Calculated properties

r2SCAN+D4 predicts that SSe7Si8 in P-1, #2 has a formation energy per atom of 0.00 eV per atom. the study of a defect (r2SCAN+rVV10, against HSE06's band edges) gives Cl at an interstitial site in AgAsIn2S2 in I-4m2, #119 a defect formation energy E_f (E_F at midgap, most favorable chemical potentials) of 2.09 eV and a formation energy of the interstitial with the Fermi level at midgap, referenced to the pure element of 0.39 eV. r2SCAN, for its lowest face predicts that Co3Ga2Mn3 in R3m, #160 has a specific surface energy of 2.01 J/m^2 and a workfunction ϕ of 4.63 eV. DFT (r2SCAN) predicts that Co2Hf3Zn3 in P-62m, #189 has a net magnetic moment μ of 0.00 μ_B/atom. DFT (r2SCAN) gives Au11BaGa in C2/m, #12 a net magnetic moment μ of 0.00 μ_B/atom. Experiment gives NaMnO2 (β, Pmmn) a density of 4.2 g/cm³. r2SCAN+U predicts that alpha-NaMnO2 in C2/m has a density of 4.23 g/cc and an energy above the convex hull of competing phases of -62 meV atom⁻¹. DFT (r2SCAN) gives P5Pr7Te in Cmcm, #63 (remark: 4f moments left out; the magnetic order is undecided) a maximum local magnetic moment of 0.07 Bohr magnetons, a magnetisation μ_0M of 0.02 T and an absolute value of the spin polarization at E_F of 7 %. a hydrogen-like model (on r2SCAN+rVV10's band mass) gives interstitial Li in In3AlAs4 in P-43m (remark: a hydrogen-like estimate) a donor energy level below the bottom of the conduction band of 0.01 eV and a depth of the deepest CTL from the closest band edge of 0.01 eV. band alignment (HSE06, as a correction to r2SCAN) predicts that a (101) slab of behierite (BO4Ta) has a HSE06 electron injection barrier from cubic SiC of 1.41 eV, a HSE06 hole injection barrier from cubic SiC of 1.61 eV and a minimum band offset relative to cubic SiC at the most stable surface (HSE06) of 1.41 eV. r2SCAN+rVV10 predicts that Ra2WO5 in Pnma has a formation energy per atom of -2.93 eV per atom. r2SCAN+rVV10 predicts that Li2ZrI6 in P-31m has a density of 4.70 g/cc, an energy above the convex hull of competing phases of -20 meV atom⁻¹ and a cohesive energy (E_coh) of 3.21 eV per atom. DFT (r2SCAN) predicts that AlH5Sr in Pnma, #62 has a density of 2.27 g/cc, an energy above the convex hull of competing phases of 55 meV atom⁻¹ and a cohesive energy (E_coh) of 2.80 eV per atom.